DFT results

| Compound | Symmetry | Case | Method | Remark | top zone-centre optical mode [cm-1] |
|---|---|---|---|---|---|
| SrCu2Al9 | P6/mmm, #191 | - | PET-OMat-S (machine-learned potential) | without LO-TO splitting | 418 |
| MgHgBeS3 | Imm2, #44 | (001)-plane biaxial strain: -4.5%, cell clamped out of plane | PET-OMAD-S (machine-learned potential) | without LO-TO splitting | 586 |
| NbV5 | Cmmm, #65 | - | DFT-PBEsol | without LO-TO splitting | 273 |
| Zr3PdAu5Al3 | Imm2, #44 | - | DFT-PBEsol | without LO-TO splitting | 245 |
| Sr2TaNO3 | Cmcm, #63 | (010) in-plane biaxial strain of -2.4% | DFT-r2SCAN | without LO-TO splitting | 1014 |
| TaRh2Ga | I4/mmm, #139 | - | DFT-HSE06 | without LO-TO splitting | 233 |
| CsRbCaBrI3 | Imm2 | - | MACE-MPA-0 (machine-learned potential) | without LO-TO splitting | 181 |
| Ba2RuInO6 | Fm-3m | +1.5% biaxial strain in the (111) plane, other dimensions held | DFT-PBEsol | not the ground state; without LO-TO splitting | 725 |